Calculated properties

revPBE run on Li2InSb (P4/mmm), ε_biax = +1.6% in the (001) plane (remark: doubtful) finished: average Fermi velocity = 9.558 10⁵ m/s
GGA-PBEsol run on rock-salt AgF (Fm-3m) finished: average Fermi velocity = 2.144 10⁵ m/s
GGA-PBE run on fcc Sn (remark: doubtful) finished: average Fermi velocity = 14.21 10⁵ m/s
r²SCAN run on Pd3Ir (Pm-3m) (remark: doubtful) finished: average Fermi velocity = 3.437 10⁵ m/s
GGA-PBE run on SrInSi2 (P4/mmm), pressurized to 0.5 GPa (remark: doubtful) finished: average Fermi velocity = 7.360 10⁵ m/s
LAK run on InGaNSb (P3m1), ε_biax = -1% in the (0001) plane (remark: doubtful) finished: average Fermi velocity = 4.723 10⁵ m/s
GGA-PBE run on Na2PtZn (P4/mmm) (remark: doubtful) finished: average Fermi velocity = 8.425 10⁵ m/s
rev-vdW-DF2 run on omega-phase Ti, pressurized to 2 GPa finished: average Fermi velocity = 2.338 10⁵ m/s
DFT-LDA run on CdHgTe2 (P-6m2), pressurized to 1 GPa finished: average Fermi velocity = 4.215 10⁵ m/s
GGA-PBE run on LaGaGe (P-6m2) finished: average Fermi velocity = 4.322 10⁵ m/s
GGA-PBEsol run on W2CoNi (P4/mmm) (remark: not the ground state; doubtful) finished: average Fermi velocity = 2.738 10⁵ m/s
GGA-PBEsol run on AuIn (P4/mmm) (remark: doubtful) finished: average Fermi velocity = 10.13 10⁵ m/s
GGA-PBEsol run on ZrN (P63/mmc), ε_biax = +3% in the (0001) plane (remark: doubtful) finished: average Fermi velocity = 4.541 10⁵ m/s
GGA-PBEsol run on PbSiCSn (Pmm2), lattice fixed to that of GeSiCSn (remark: doubtful) finished: average Fermi velocity = 8.586 10⁵ m/s
r²SCAN run on CuPt (P4/mmm), pressurized to 6 GPa finished: average Fermi velocity = 4.504 10⁵ m/s
r²SCAN run on ZrTiSi2 (Cmmm) (remark: doubtful) finished: average Fermi velocity = 4.208 10⁵ m/s